First-principles data

SrZn2P2 in P-3m1 by G0W0 with the Wannier-Mott model (from r²SCAN) => energy of the lowest direct exciton by G0W0 and the Bethe-Salpeter equation 1.85 eV
orthorhombic CaAlBO4 in Pnma by G0W0 with the Bethe-Salpeter equation (from r²SCAN) => energy of the lowest direct exciton by G0W0 and the Bethe-Salpeter equation 7.72 eV, calculated binding energy of the exciton that the optical gap counts 0.80 eV
Ca2BeSi2O7 in P-421m by G0W0 with the Bethe-Salpeter equation (from r²SCAN) => energy of the lowest direct exciton by G0W0 and the Bethe-Salpeter equation 7.78 eV, calculated binding energy of the exciton that the optical gap counts 0.82 eV
triclinic BaAlSi5O2N7 in P1 by G0W0 with the Bethe-Salpeter equation (from r²SCAN) => energy of the lowest direct exciton by G0W0 and the Bethe-Salpeter equation 6.00 eV, calculated binding energy of the exciton that the optical gap counts 0.68 eV
perovskite KTaO3 by G0W0 with the Bethe-Salpeter equation (from r²SCAN) => energy of the lowest direct exciton by G0W0 and the Bethe-Salpeter equation 4.36 eV, calculated binding energy of the exciton that the optical gap counts 0.24 eV
cubic Na3TaTe4 in P-43m by G0W0 with the Bethe-Salpeter equation (from r²SCAN) => energy of the lowest direct exciton by G0W0 and the Bethe-Salpeter equation 2.18 eV, binding energy of the lowest singlet exciton on G0W0's levels 1.84 eV
monoclinic CsN3 in C2/m by G0W0 with the Bethe-Salpeter equation (from r²SCAN) => energy of the lowest direct exciton by G0W0 and the Bethe-Salpeter equation 4.69 eV, calculated binding energy of the exciton that the optical gap counts 3.07 eV
Sb2O3 in Fd-3m by G0W0 with the Bethe-Salpeter equation (from r²SCAN) => energy of the lowest direct exciton by G0W0 and the Bethe-Salpeter equation 4.72 eV, calculated binding energy of the exciton that the optical gap counts 0.58 eV
Na2ZrWN4 in I-4 by G0W0 with the Bethe-Salpeter equation (from r²SCAN) => energy of the lowest direct exciton by G0W0 and the Bethe-Salpeter equation 3.49 eV, calculated binding energy of the exciton that the optical gap counts 0.49 eV
vaterite LuBO3 in C2/c by G0W0 with the Bethe-Salpeter equation (from r²SCAN) => energy of the lowest direct exciton by G0W0 and the Bethe-Salpeter equation 7.48 eV, calculated binding energy of the exciton that the optical gap counts 0.86 eV
orthorhombic Cs2NiO3 in Cmcm by G0W0 with the Bethe-Salpeter equation (from r²SCAN) => energy of the lowest direct exciton by G0W0 and the Bethe-Salpeter equation 1.54 eV, binding energy of the lowest singlet exciton on G0W0's levels 1.24 eV
BiAlO3 in Cm by G0W0 with the Wannier-Mott model (from r²SCAN) => energy of the lowest direct exciton by G0W0 and the Bethe-Salpeter equation 3.99 eV
tetragonal CsNaBr2 in P4/mmm by G0W0 with the Bethe-Salpeter equation (from r²SCAN) => energy of the lowest direct exciton by G0W0 and the Bethe-Salpeter equation 5.66 eV, calculated binding energy of the exciton that the optical gap counts 0.82 eV
rhombohedral NaCdBr3 in R-3 by G0W0 with the Bethe-Salpeter equation (from r²SCAN) => energy of the lowest direct exciton by G0W0 and the Bethe-Salpeter equation 4.83 eV, calculated binding energy of the exciton that the optical gap counts 0.55 eV
Li2CuGaP2 in P-4m2 by G0W0 with the Wannier-Mott model (from r²SCAN) => energy of the lowest direct exciton by G0W0 and the Bethe-Salpeter equation 1.27 eV
orthorhombic CoPS in Pca21 by G0W0 with the Wannier-Mott model (from r²SCAN) => energy of the lowest direct exciton by G0W0 and the Bethe-Salpeter equation 2.05 eV
tetragonal LiBePO4 in I-4 by G0W0 with the Bethe-Salpeter equation (from r²SCAN) => energy of the lowest direct exciton by G0W0 and the Bethe-Salpeter equation 9.49 eV, calculated binding energy of the exciton that the optical gap counts 1.49 eV
tetragonal LiZn2InSe4 in P-42m by G0W0 with the Wannier-Mott model (from r²SCAN) => energy of the lowest direct exciton by G0W0 and the Bethe-Salpeter equation 2.55 eV
rhombohedral Rb4CdCl6 in R-3c by G0W0 with the Bethe-Salpeter equation (from r²SCAN) => energy of the lowest direct exciton by G0W0 and the Bethe-Salpeter equation 6.01 eV, calculated binding energy of the exciton that the optical gap counts 1.13 eV
monoclinic LiLa2TaO6 in C2/m by G0W0 with the Bethe-Salpeter equation (from r²SCAN) => energy of the lowest direct exciton by G0W0 and the Bethe-Salpeter equation 5.74 eV, calculated binding energy of the exciton that the optical gap counts 0.46 eV
LuYCl6 in R3 by G0W0 with the Bethe-Salpeter equation (from r²SCAN) => energy of the lowest direct exciton by G0W0 and the Bethe-Salpeter equation 6.48 eV, calculated binding energy of the exciton that the optical gap counts 1.64 eV
rhombohedral Ba4S3Cl2 in R-3m by G0W0 with the Bethe-Salpeter equation (from r²SCAN) => energy of the lowest direct exciton by G0W0 and the Bethe-Salpeter equation 4.01 eV, calculated binding energy of the exciton that the optical gap counts 0.57 eV
Li3NbO4 in Pmn21 by G0W0 with the Bethe-Salpeter equation (from r²SCAN) => energy of the lowest direct exciton by G0W0 and the Bethe-Salpeter equation 5.95 eV, calculated binding energy of the exciton that the optical gap counts 2.42 eV
rhombohedral LaY4N5 in R-3m by G0W0 with the Wannier-Mott model (from r²SCAN) => energy of the lowest direct exciton by G0W0 and the Bethe-Salpeter equation 1.14 eV
ilmenite-type MgGeO3 by G0W0 with the Bethe-Salpeter equation (from r²SCAN) => energy of the lowest direct exciton by G0W0 and the Bethe-Salpeter equation 6.70 eV, calculated binding energy of the exciton that the optical gap counts 0.41 eV
YOBr in R-3m by G0W0 with the Bethe-Salpeter equation (from r²SCAN) => energy of the lowest direct exciton by G0W0 and the Bethe-Salpeter equation 5.74 eV, calculated binding energy of the exciton that the optical gap counts 0.73 eV
Ruddlesden-Popper Sr2TiO4 in I4/mmm by G0W0 with the Bethe-Salpeter equation (from r²SCAN) => energy of the lowest direct exciton by G0W0 and the Bethe-Salpeter equation 3.84 eV, binding energy of the lowest singlet exciton on G0W0's levels 0.46 eV
orthorhombic Cs2NiO4 in Pnma by G0W0 with the Bethe-Salpeter equation (from r²SCAN) => energy of the lowest direct exciton by G0W0 and the Bethe-Salpeter equation 0.34 eV, binding energy of the lowest singlet exciton on G0W0's levels 2.38 eV
rhombohedral LaAlO3 by G0W0 with the Bethe-Salpeter equation (from r²SCAN) => energy of the lowest direct exciton by G0W0 and the Bethe-Salpeter equation 5.81 eV, calculated binding energy of the exciton that the optical gap counts 0.33 eV
BaBeSiO4 in P63 by G0W0 with the Bethe-Salpeter equation (from r²SCAN) => energy of the lowest direct exciton by G0W0 and the Bethe-Salpeter equation 6.90 eV, calculated binding energy of the exciton that the optical gap counts 0.79 eV
tetragonal NaAlS2 in I4/mcm by G0W0 with the Bethe-Salpeter equation (from r²SCAN) => energy of the lowest direct exciton by G0W0 and the Bethe-Salpeter equation 5.26 eV, calculated binding energy of the exciton that the optical gap counts 0.25 eV
hexagonal SrNiO3 in P63/mmc by G0W0 with the Bethe-Salpeter equation (from r²SCAN) => energy of the lowest direct exciton by G0W0 and the Bethe-Salpeter equation 1.68 eV, binding energy of the lowest singlet exciton on G0W0's levels 1.30 eV